Calculated properties

Crystal & System & Method & Remark & Result \\
\hline
interstitial H in amorphous In-Ga oxide (In:Ga = 3:1) & charge +1, as a hydroxyl whose O is bonded to Ga at 2.11 Å, In at 2.27 Å, In at 2.57 Å, with the next O 1.93 Å from H & r²SCAN & a learned potential made the glass; this method's wavenumbers just missed their lab check & harmonic wavenumber of the O–H stretching mode 3551 cm-1; O-H bond length 0.974 Å; H Bader charge 0.59 e \\
Si2N• center near the Si₂N₂O/Si(001) interface & 0.9 Å into the amorphous Si2N2O from interface 1, total charge +1, reaction: among the atoms of N-H + H on an anion, a step that breaks Si-H, Si-Si, Si-H and N-H and forms Si-Si, Si-N and H-H & r²SCAN & one path at one site in one model; an end point may not be fully relaxed; the path dips below its start; not checked against measurements & energy of reaction (final minus initial state) 0.09 eV \\
isolated Fe⁰–Ru⁰ atom pair & lowest-lying state found, measured from the free-atom dissociation limit & scalar-relativistic PBE0 & not checked against measurements & interatomic potential energy U(r) at r = 1.2 Å 34.28 eV; interatomic potential energy U(r) at r = 1.3 Å 19.06 eV; interatomic potential energy U(r) at r = 1.4 Å 10.34 eV; interatomic potential energy U(r) at r = 1.5 Å 5.557 eV; interatomic potential energy U(r) at r = 1.6 Å 2.719 eV; interatomic potential energy U(r) at r = 1.8 Å -0.047 eV \\
interstitial O in amorphous InGaZnO4 & at a site where it rests at charge 0 as a peroxide ion, with O bonded to Ga at 1.91 Å, In at 2.63 Å, and O bonded to In at 2.17 Å, In at 2.24 Å & DD-PBE0 & a learned potential made the glass; not checked against measurements, and a related check on crystals missed; one site in one model; includes a lasting rearrangement of the glass & transition level ε(0/2−) measured down from the CBM 1.46 eV; transition level ε(0/2−) measured from the VBM 1.88 eV \\